{"formula": "Au₂RhZn₃", "sg": "P4/mmm", "xc": "MACE-MPA-0 (machine-learned potential)", "remark": "without LO-TO splitting", "ω_max(Γ) [cm^-1]": 176}
{"formula": "Bi₂O₄Sr", "sg": "R-3m", "case": "+4.5% uniaxial strain along [11-20], other dimensions held", "xc": "rVV10", "remark": "without LO-TO splitting", "ω_max(Γ) [cm^-1]": 634}
{"formula": "mercuric oxide (HgO)", "sg": "P3₂21", "xc": "rev-vdW-DF2", "remark": "without LO-TO splitting", "ω_max(Γ) [cm^-1]": 539}
{"formula": "fct iron platinum", "case": "on the lattice of RuPt", "xc": "HSE06", "remark": "without LO-TO splitting", "ω_max(Γ) [cm^-1]": 231}
{"formula": "SrPtO3", "sg": "P63mc", "xc": "PBEsol+U", "remark": "without LO-TO splitting", "ω_max(Γ) [cm^-1]": 638}
{"formula": "W2Co3Cu", "sg": "R-3m", "xc": "PBEsol", "remark": "without LO-TO splitting", "ω_max(Γ) [cm^-1]": 432}
{"formula": "K2AcLaTe4", "sg": "P2/m", "xc": "r²SCAN+D3(BJ)", "remark": "without LO-TO splitting", "ω_max(Γ) [cm^-1]": 142}
{"formula": "SnHfO4", "sg": "Pmmm", "xc": "r2SCAN", "remark": "without LO-TO splitting", "ω_max(Γ) [cm^-1]": 801}